{"formula": "orthorhombic Bi₂O₂(BO₃)", "sg": "Cmc2₁", "case": "(3 1 1)-oriented surface", "xc": "r2SCAN+rVV10", "surface energy σ [J/m2]": 0.73}
{"formula": "trigonal TlMn₂Cl₆", "sg": "P3̄1m", "xc": "r2SCAN+U+rVV10", "modulus of rigidity [GPa]": 9, "Young's modulus E [GPa]": 26}
{"formula": "Y2Ti3O9", "sg": "Pna21", "xc": "r2SCAN+rVV10", "modulus of rigidity [GPa]": 99, "Young's modulus E [GPa]": 251}
{"formula": "LaFe4Al8", "sg": "I4/mmm", "xc": "r2SCAN", "maximum local moment m_max [μB]": 2.22, "saturation magnetisation μ_0M_s [T]": 0.00, "absolute value of the spin polarization at E_F [%]": 0.00, "magnetic energy difference ΔE = E_other − E_FM (lowest-energy other order) [meV per magnetic atom]": -6}
{"formula": "orthorhombic BaNd₂NiO₅", "sg": "Immm", "case": "(0 1 5)-oriented surface", "xc": "r2SCAN+U", "surface energy σ [J/m2]": 0.97}
{"formula": "rhombohedral InSbTe₃", "sg": "R3m", "case": "start: r²SCAN", "xc": "GW (G0W0 from r2SCAN)", "theoretical band gap [eV]": 0.28}
{"formula": "Ag2InGaTe4", "sg": "I-4", "xc": "HSE06", "lattice contribution to the thermal conductivity at 300 K, maximum over all directions (Boltzmann transport, HSE06) [W/(m·K)]": 2.03}
{"formula": "Sc5AsSe4", "sg": "I4/m", "xc": "r2SCAN", "enthalpy of formation [eV/atom]": -1.79}
{"formula": "orthorhombic Hf₂N₂S", "sg": "Immm", "xc": "AMSET without the carriers' screening of phonons (r2SCAN's bands fitted to HSE06's, with spin-orbit coupling)", "ratio of POP to total scattering rate for holes in the pristine crystal at T = 600 K [%]": 99, "thermoelectric power factor (PF) anisotropy ratio, best/worst axis, with hole doping optimized for the best axis (AMSET, T = 600 K)": 155.0, "peak thermoelectric power factor (PF) for holes along the most favorable axis calculated with AMSET at 600 K [μW/(cm K²)]": 8.8, "hole conductivity σ_p from AMSET (10¹⁹ holes/cm³, 600 K) [S/cm]": 26, "hole drift mobility μ computed using AMSET at a carrier density of 10¹⁹ cm⁻³ and 600 K [cm²/(V s)]": 17}
{"formula": "Nb13In3", "sg": "Amm2", "xc": "r2SCAN", "ρ_ph(300 K) along the best-conducting direction (r2SCAN, SOC-corrected where applicable) [μΩ-cm]": 68.20}
{"formula": "Hg2GeSiP4", "sg": "I-4", "xc": "HSE06, on the structure from r2SCANh, of the electrons alone, at long wavelengths", "n (HSE06)": 3.396, "HSE06 birefringence": 0.053}
{"formula": "rock-salt HfN", "sg": "Fm-3m", "xc": "isotropic Eliashberg theory in PBEsol", "superconducting critical temperature T_c from the isotropic Eliashberg equations [K]": 7.2, "expt.": "superconducting temperature = 8.83 K (B1)"}